compound; symmetry; theory; formation energy [eV per atom]; experimental value
tetragonal Ti7PtAl24; P4/mmm, no. 123; r2SCAN meta-GGA; -0.43; -
trigonal Pb3SnO8; P3221, no. 154; r2SCAN meta-GGA; -0.84; -
orthorhombic Ba2MnTe3; Pnma, no. 62; r2SCAN+rVV10; -1.62; -
monoclinic FeGe8As7Te20; Cm, no. 8; r2SCAN+rVV10; -0.01; -
orthorhombic MnCoCuGe2; Pmma, no. 51; r2SCAN meta-GGA; -0.09; -
tetragonal Sc5MgAl4; P4/mmm, no. 123; r2SCAN meta-GGA; -0.39; -
orthorhombic Ag6AuSn; Pmm2, no. 25; r2SCAN+rVV10; -0.02; -
rhombohedral Hf2CN; R-3m, no. 166; r2SCAN meta-GGA; -1.53; -
tetragonal La4Ga2O; I4/mmm, no. 139; r2SCAN+rVV10; -1.24; -
orthorhombic CuAsSe; Pbcn, no. 60; r2SCAN meta-GGA; -0.17; -
Sr2Ca2P3; C2/m; r2SCAN+rVV10; -1.27; -
double perovskite NaLa2RuO6; -; r2SCAN meta-GGA; -2.65; -
orthorhombic ZrB; Cmcm, no. 63; r2SCAN meta-GGA; -0.73; -
triclinic Y7Cu3Te12; P1, no. 1; r2SCAN+rVV10; -1.34; -
monoclinic Zn(N3)2; C2, no. 5; r2SCAN meta-GGA; 0.40; Zn(N3)2 (phase not stated): formation enthalpy 52 kcal/mol (298.15 K)
monoclinic Hf4Cd2O; C2/m, no. 12; r2SCAN meta-GGA; -0.76; -
La3BiO6; R-3; HSE06 hybrid DFT; -2.90; -
orthorhombic CaCdSb2; Pnma, no. 62; r2SCAN+rVV10; -0.62; -
tetragonal Tl2HgSnTe4; I-42m, no. 121; HSE06 hybrid DFT; -0.31; -
cubic Ga3AlSb4; P-43m, no. 215; r2SCAN meta-GGA; -0.24; -
B20 RuGe; -; r2SCAN+rVV10; -0.28; -
cubic ScV2Al20; Fd-3m, no. 227; r2SCAN meta-GGA; -0.18; -
rhombohedral LaAlO3; R-3c, no. 167; r2SCAN meta-GGA; -3.62; formation enthalpy -3588 kJ/mol for La2Al2O6, or -3.7185 eV/atom (298 K)
triclinic ScGa7Al8As8P8; P1, no. 1; r2SCANh; -0.62; -